With r²SCAN+D3(BJ), we obtain for ZrTeS4 (space group P2/m) a computed minimum direct band gap of 1.242 eV.
With DFT-HSE06, we obtain for Ni2 Sb2 Sr1 (space group P$\bar{3}$m1) an enthalpy of formation of -0.42 eV atom⁻¹.
With DFT-r2SCAN, we obtain for As4 Be1 Ge2 Mg1 (space group I$\bar{4}$) a density of 4.475 g/cc, a mean nearest-neighbour distance of 2.368 Å, an a-axis length of 5.635 Å, a c of 11.18 Å and an average distance from the Ge site to its 4 nearest neighbors of 2.448 Å.
Calculations on Cd1 In2 La1 Zn1 (space group I4mm) with WC yield an enthalpy of formation of -0.39 eV atom⁻¹.
Calculations on Mg2Pb3S5 (space group R-3m) with DFT-PBEsol yield an enthalpy of formation of -0.88 eV atom⁻¹.
Calculations on Au1 In2 Pd1 (space group P$\bar{3}$m1) with DFT-r2SCAN yield an a-axis length of 4.228 Å, a c of 5.489 Å, a density of 10.42 g/cc and a mean nearest-neighbour distance of 2.751 Å.
With OFR2, we obtain for Mo2 Ni1 Pd1 Ti8 (space group I4/mmm) (remark: doubtful: it includes the strain energy of another functional's geometry) an enthalpy of formation of -0.18 eV atom⁻¹.
Calculations on Br4 K2 Te1 (space group I4/mmm) with DFT-PBEsol (remark: without LO-TO splitting) yield a highest optical phonon frequency at Γ of 164 cm-1.
With DFT (LDA), we obtain for wurtzite-kesterite AZTS (remark: doubtful: it includes the strain energy of another functional's geometry) an enthalpy of formation of -0.42 eV atom⁻¹.
With DFT-PBEsol, we obtain for Rh1 Ru1 Zn1 Zr1 (space group F$\bar{4}$3m) a Debye temperature (elastic) of 367.7 K.
Calculations on Al2 Ba1 La1 O6 (space group Fm$\bar{3}$m) with DFT-r2SCAN yield an a-axis length of 7.694 Å, a density of 6.215 g/cc and a mean nearest-neighbour distance of 2.083 Å.
With DFT-PBEsol, we obtain for MoW3O12 (space group P4) a computed band gap of 0.73 eV.